{"formula": "La2LuSnN", "sg": "#123", "xc": "r2SCAN meta-GGA", "average volume per atom [Å³/atom]": 25}
{"formula": "BaNiCu2", "sg": "#160", "xc": "r2SCAN meta-GGA", "remark": "without LO-TO splitting", "top zone-centre optical mode [cm⁻¹]": 238}
{"formula": "Y2CrN", "sg": "#166", "xc": "HSE06 hybrid DFT", "minimum optical phonon frequency ω_min at the Γ point (imaginary modes negative) [cm⁻¹]": 68.72}
{"formula": "Pd2Si (dipalladium silicide)", "sg": "#129", "xc": "MACE-MPA-0 (machine-learned potential)", "minimum optical phonon frequency ω_min at the Γ point (imaginary modes negative) [cm⁻¹]": 58.57}
{"formula": "KRbS", "sg": "#131", "xc": "MN15-L", "calculated band gap [eV]": 1.5}
{"formula": "Sn3S4Te2", "sg": "P-3m1", "xc": "rVV10", "D(E) averaged from about 0.2 eV below to about 0.2 eV above EF [states/eV per atom]": 0.389, "Voigt–Reuss–Hill shear modulus [GPa]": 12.91, "modulus of elasticity (Hill average) [GPa]": 34.00, "elastic constant C11 [GPa]": 71.10, "elastic constant C12 [GPa]": 29.56, "elastic constant C13 [GPa]": 16.75}
{"formula": "ordered Cs1.5Rb0.5Te", "sg": "#115", "case": "constrained to the Cs3RbSe2 lattice", "xc": "AK13", "calculated minimum direct band gap [eV]": 4.674}
{"formula": "In3P2As", "sg": "#21", "xc": "DFT-LDA", "average volume per atom [Å³/atom]": 26}
{"formula": "ordered Cd0.75Hg0.25S", "sg": "#38", "xc": "r2SCAN meta-GGA", "minimum optical phonon frequency ω_min at the Γ point (imaginary modes negative) [cm⁻¹]": 25.30, "average lattice thermal conductivity at 300 K [W/mK]": 2.586, "average lattice thermal conductivity of the isotopically pure crystal at 300 K [W/mK]": 2.638}
{"formula": "SrGeP", "sg": "P4/nmm", "xc": "HSE06 hybrid DFT", "remark": "doubtful: the cell is unstable against strain in DFT", "elastic constant C11 [GPa]": 69.99, "elastic constant C12 [GPa]": 47.67, "elastic constant C13 [GPa]": 10.81, "elastic constant C33 [GPa]": 125.1, "elastic constant C44 [GPa]": -50.71}
{"formula": "Mg2PbSiSb4", "sg": "#82", "xc": "LAK", "calculated minimum direct band gap [eV]": 0.703}
{"formula": "ScGaN2", "sg": "R-3m", "case": "+2.4% uniaxial strain along [11-20]", "xc": "r2SCAN+rVV10", "calculated band gap [eV]": 1.8}